Compound, Case, Functional, Remark, Dissolution energy of bixbyite Y2O3 with displaced host cations forming monoclinic HfO2 [eV per Y], Change in E_vac(dopant side) − E_vac(far side) due to doping [eV]
"substrate-free Hf0.5Zr0.5O2 film 6 cation layers thick, cut parallel to the (-111) plane of the monoclinic P21/c crystal", "Hf and Zr in alternate planes, bare, doped with 2 Y for Hf and 1 O vacancy per 44 Å² cell, dopants in the second cation layer", r2SCAN+rVV10, not checked against measurements; includes a move of the O vacancy to the surface, 0.216, -0.77